First-principles data

H-transfer step from adsorbed CHCHCHCHCC to the Rh(100) surface, CHCHCHCHCC* → CCHCHCHCC* + H*
functional: rev-vdW-DF2
remark: not checked against measurements
reaction energy with each species adsorbed separately: -0.10 eV

NH$_{3}$* dissociation to NH$_{2}$* + H* on CH$_{2}$CHCH$_{2}$/Ir(111) with 2.9 CH$_{2}$CHCH$_{2}$ species/nm², in-plane cell area 1.03 nm²
functional: optB88-vdW//rev-vdW-DF2
remark: not checked against measurements
reaction energy with each species adsorbed separately: 0.01 eV